Task: estimate the PET-OMat-S (machine-learned potential) result for NbW2B6 [R-3m].
Answer: cell volume per atom 9.0 Å3/atom

Q: What does AM05 give for Co$_3$CuAl$_4$ intermetallic [#123] (+1.2% uniaxial deformation along [100])?
A: The average DOS within approximately ±0.2 eV of the Fermi level is 0.415 states/eV per atom.

Q: What does optB88-vdW give for the sodium lead cobalt hydride NaPbCoH$_6$ [#216]?
A: The electron effective mass is 0.61 m₀.

Q: What does r2SCAN+D3(BJ) give for elemental fluorine (F) [#87]?
A: The a-axis length is 8.849 Å, the cell parameter along the c axis is 2.949 Å, the D$_{calc}$ is 2.186 g/cm^3, the mean distance to the closest neighbouring atom is 1.415 Å, the distance from fluorine to the closest atom in its first coordination shell is 1.415 Å and the distance from F to its farthest first-shell neighbor is 1.415 Å.
Experiment gives F2 (solid) a density of 1.9 g/cm³.

Task: estimate the hybrid DFT (HSE06) result for magnesium metavanadate (MgV$_2$O$_6$) [#162].
Answer: calculated E$_{gap}$ 2.99 eV

Task: estimate the DFT (PBEsol) result for Ag1 Al1 In1 Li1 S4 [#82] (under +1.5% shear between [001] and [100]).
Answer: strain-induced change in total energy 0.397 meV atom⁻¹ and τ 0.394 GPa

Task: estimate the DFT (r2SCAN) result for Nb2RuMo [P4/mmm].
Answer: D$_{calc}$ 9.788 g/cm^3, mean distance to the closest neighbouring atom 2.758 Å, a-axis length 3.192 Å, cell parameter along the c axis 6.376 Å and average of the 8 shortest interatomic distances from the Ru site 2.773 Å

Task: estimate the B1WC result for Al5 As5 Ga1 Sb1 [#25] (under +3% shear between [100] and [010]).
Answer: calculated E$_{gap}$ 1.69 eV

Q: What does hybrid DFT (HSE06) give for Ga1 H1 Si1 Sr1 [#156]?
A: The calculated E$_{gap}$ is 0.95 eV.

Task: estimate the PET-OMat-S (machine-learned potential) result for FeAu$_9$Cu$_2$ intermetallic [#123].
Answer: compression modulus 137 GPa

Q: What does SevenNet-0 (machine-learned potential) give for the copper nickel molybdenum oxide Cu$_2$NiMoO$_6$ [#146] (remark: without LO-TO splitting)?
A: The ω$_{max}$(Γ) is 688 cm⁻¹.

Q: What does PET-OMAD-S (machine-learned potential) give for Cu2HgSiS2Te2 [Fmm2]?
A: The cell volume per atom is 22.9 Å3/atom.